When the reaction O-H* + MoCl5 → O-MoCl4* + HCl on amorphous SiO2 with 4.1 OH per 100 Å² of surface (1.45 nm² surface unit cell) is calculated with r²SCAN+rVV10 (remark: not checked against measurements; one patch of a glass that a learned potential made; the slab has a lower form), the reaction energy (from the separated reactants to the adsorbed products) is -0.54 eV, the reaction energy (from the separated reactants to the separated products) is -0.20 eV, the reaction energy (from the separated reactants to the separated products, with the surface annealed) is -0.49 eV and the desorption energy of the gaseous product is 0.34 eV.
When the gas-phase dissociation Al(SiH3)3⁺ → Al(SiH3)2⁺ + SiH3 is calculated with ωB97M-V//ωB97X-D3(BJ) (remark: not checked against measurements), the dissociation energy at 0 K is 0.85 eV.
When gaseous FeBr2(CO)4 (name: dibromotetracarbonyliron) is calculated with ωB97M-V//ωB97X-D3(BJ), the Fe 3d share of the extra electron's orbital in the relaxed anion is 66 %, the Br 4p share of the extra electron's orbital in the relaxed anion is 26 % and the root-mean-square radius of the extra electron's orbital in the relaxed anion is 1.8 Å.
When interstitial Mn in 2H-MoS2 [P63/mmc] is calculated with r²SCAN+rVV10 with HSE06 band edges (remark: a lower state may be missing; less sure for a partly filled d or f shell; a charge may not be stable), the transition level above valence band (+2/+1) is 1.20 eV, the transition level below conduction band (+2/+1) is 0.28 eV, the transition level above valence band (+1/0) is 1.32 eV and the transition level below conduction band (+1/0) is 0.15 eV.
We ran optB88-vdW//r²SCAN+rVV10 on the reaction [C6H6N]* + Hf(NMe2)4 → NMe2* + [C6H6N]Hf(NMe2)3 (Hf(NMe2)4 = tetrakis(dimethylamido)hafnium) at a full inhibitor layer of aniline (bound by aniline + OH* → C6H6N* + H2O; 4.2 per nm²), less one molecule per cell, on Cu2O(100) with 5.6×10¹⁴ cm⁻² bridging OH (copper native oxide model) (1.43 nm² surface unit cell) (remark: not checked against measurements; a higher saddle may lie on the way; an unconfirmed saddle) and found that its transition-state energy (relative to the separated reactants) is 1.33 eV and its activation barrier (from the adsorbed state) is 2.50 eV.
When P42/nmc-phase HfO2 (tetragonal) (εxx = εyy = +1% referred to the polar phase's (001) plane, this phase's own lowest-energy orientation) is calculated with r²SCAN+rVV10 (remark: not checked against measurements), the mean optical permittivity is 4.73.
We ran LAK + Landauer transport on the Si-terminated fluorite CoSi2(111) / CsCl-type RhAl(110) junction (listed from the bottom up, strained by up to 2%, each crystal's close-packed rows turned from the last one's by 9°) (remark: the same calculation in r2SCAN missed its lab check on sharp joins of pure metals; an idealized interface) and found that its specific resistance is 4.11 fΩ m², its mean electron reflection probability (incident from the lower CoSi2) is 79.2 %, its mean electron reflection probability (incident from the upper RhAl) is 58.9 % and its Landauer conductance per area is 0.1680 ×10¹⁵ S/m².
We ran r²SCAN+rVV10 on a single Cu adatom at an A step (with a square microfacet), with Mg in every second site of its edge, of Cu(111) (remark: this method missed its lab check on metal adatoms; the adatom is metastable, as it's lower once it enters or rearranges the surface; the added element's arrangement is assumed) and found that its adsorption energy at the step's foot, from the free atom (negative if bound) is -3.773 eV.
We ran r²SCAN+rVV10 on tetragonal (P42/nmc) HfO2 with Ce on 12.5% of the cation sites, with the dopants filling adjacent cation planes in turn, normal to the polar phase's b axis (stress-free, Hf28Ce4O64 cell) and found that its shortest edge of the pseudocubic cell is 5.097 Å, its middle edge of the pseudocubic cell is 5.102 Å and its longest edge of the pseudocubic cell is 5.209 Å.
We ran CCSD(T)//ωB97X-D3(BJ) on gaseous Ti(SH) (name: (sulfanyl)titanium) (remark: not checked against measurements) and found that its adiabatic ionization energy is 6.68 eV, its vertical electron affinity is 1.19 eV, its adiabatic electron affinity is 1.23 eV and its anion vertical detachment energy is 1.27 eV.
We ran PBE0-D3(BJ) on gaseous GaMe2(SiH3) and found that its Ga-C distance (centre to ligand) is 1.964 Å, its Ga-Si distance (centre to ligand) is 2.411 Å, its intrinsic atomic orbital charge on the central Ga is 0.71 e and its Bader charge on the central Ga is 1.02 e.
We ran r²SCAN on an O atom (bonded to 1 Ga and 2 Zn; 3.28 Å from the defect) at an O vacancy holding two H (charge 0; as two H on metals; the missing O was bonded to 2 Ga and 1 Zn; nearest metals Ga at 1.8 Å, Zn at 2.0 Å, Zn at 2.5 Å, Zn at 2.6 Å and Zn at 3.5 Å) in amorphous gallium zinc oxide with an atomic Ga:Zn ratio of 1:2 (remark: not checked against measurements; a learned potential made the glass; includes a lasting rearrangement of the glass; with the core hole its sign may differ) and found that its initial-state O 1s binding-energy shift (relative to its element's mean in the defect-free film) is -0.27 eV and its initial-state O 1s binding-energy shift (relative to the same atom without the defect) is -0.09 eV.
We ran PW6B95-D3(BJ)//ωB97X-D3(BJ) on an intermediate of the gas-phase abstraction NiCl2 + CH3 → NiCl + CH3Cl (doublet, with both the old and the new bonds) (remark: not checked against measurements; spin-contaminated) and found that its enthalpy at 298 K relative to the separated reactants is -101.2 kJ/mol.
We ran optB86b-vdW on r²SCAN geometries on Pt diffusing by the vacancy mechanism in AlN2Ti [I41/amd] (ordered compound, not a random alloy, X_N–V_N pair (X = migrating atom)) (remark: not checked against measurements; activation energies built on it missed their lab check) and found that its migration barrier (within the (001) plane) is 3.65 eV, its upper bound on the migration barrier (in all three dimensions) is 3.84 eV and its top of the highest hop in which the guest moves (above the lowest guest-vacancy pair) is 1.62 eV.
We ran HSE06 on Ru on Y's site in rhombohedral YOF [R-3m] (with the pure elements as reservoirs) (remark: a hybrid suits this metal reservoir poorly; not checked against measurements) and found that its formation energy with Fermi level at valence band top (charge -1) is 12.90 eV, its formation energy with Fermi level at valence band top (charge -2) is 17.43 eV and its formation energy with Fermi level at valence band top (charge -3) is 22.87 eV.
When a free-standing (011) slab of monoclinic (P21/c) ZrO2 with 4 cation layers (unpassivated) is calculated with one-shot HSE06 on r²SCAN+rVV10 orbitals and geometries (remark: not checked against measurements), the surface energy (mean of both faces) is 1.42 J/m² and the energy relative to the bulk monoclinic (P21/c) phase is 840.3 meV per cation.
We ran r²SCAN+rVV10//rev-vdW-DF2 on (CH3)3CNH2* dissociation to CH3C(CH2)(CH3)NH2* + H* on F/Ir(111) with 11.6 F atoms/nm² (1.03 nm² surface supercell) (remark: the same calculation in rev-vdW-DF2 missed its lab check on clean surfaces' barriers; any barrier to entering the layer is left out) and found that its energy of the transition state relative to the gas-phase reactant is -3.55 eV.
We ran transition-state theory on PBE0-D3(BJ) on the gas-phase reaction TaBr5 + H2 → TaHBr4 + HBr (remark: not checked against measurements; the saddle lies below the separated products) and found that its log10 of the rate per molecule in s⁻¹ under 100 Pa of the co-reactant (200 °C) is -6.9, its log10 of the rate per molecule in s⁻¹ under 100 Pa of the co-reactant (300 °C) is -5.0 and its log10 of the rate per molecule in s⁻¹ under 100 Pa of the co-reactant (400 °C) is -3.7.
We ran transition-state theory on r²SCAN+rVV10 on the reaction Mo(C6H6)2 → C12H11Mo* + H* (by C-H scission) on bare (111) face of platinum (cell footprint 1.07 nm², gas pressure set to 10 Pa) (remark: this method missed its lab check on sticking probabilities; assumes that the H is carried off; crowded by its periodic images; its electronic state is in doubt; the adsorbed molecule has a nearly broken bond) and found that its log10 of the net rate per site in s⁻¹, ignoring competing reactions (150 °C) is -1.7, its log10 of the net rate per site in s⁻¹, ignoring competing reactions (250 °C) is 1.3, its log10 of the net rate per site in s⁻¹, ignoring competing reactions (350 °C) is 3.3 and its log10 of the net rate per site in s⁻¹, ignoring competing reactions (450 °C) is 4.0.
When the etch step CCl4(g) → CCl3 (on 1 Ga and 1 O) + Cl (on 2 Zn) (CCl4 breaking its C-Cl bond) on bare amorphous InGaZnO4 (1.16 nm² cell) is calculated with r²SCAN+rVV10 (remark: not checked against measurements; one patch of a glass that a learned potential made), the adsorption energy before reaction (negative if bound) is -1.04 eV and the reaction energy (from the separated reactants to the product) is -3.05 eV.
We ran ωB97M-V//ωB97X-D3(BJ) on the gas-phase dissociative ionization e⁻ + V(O)Me3 → V(O)Me2⁺ + CH3 + 2 e⁻ (remark: not checked against measurements) and found that its thermochemical threshold energy at 0 K is 10.49 eV.
When the etch step CH3F(g) → CH3 (on 1 O) + F (on 1 Sn) (CH3F breaking its C-F bond) on bare rutile SnO2(110) slab (1.29 nm² supercell) is calculated with r²SCAN+rVV10 (remark: sensitive to the slab's thickness), the zero-point correction to the activation barrier (from the adsorbed state) is -0.06 eV, the zero-point correction to the transition-state energy (relative to the separated reactants) is -0.03 eV, the zero-point correction to the adsorption energy before reaction is 0.03 eV and the zero-point correction to the reaction energy (from the separated reactants to the product) is 0.06 eV.
We ran rev-vdW-DF2 with HSE06 band edges on Mg on Ti's site in tetragonal PbTiO3 [P4mm] (with the pure elements as reservoirs) (remark: not checked against measurements) and found that its formation energy with Fermi level in mid gap is 2.55 eV and its most stable charge with Fermi level in mid gap is -2 e.
When the reaction TiCp2* → Ti(Cp)* + (Cp)* on Al-terminated Al3Ti(110) is calculated with r²SCAN+rVV10//rev-vdW-DF2 (remark: the same calculation in rev-vdW-DF2 missed its lab check; a bond is so stretched that an adsorbate may be little more than its pieces), the activation barrier from the adsorbed reactant is 0.03 eV.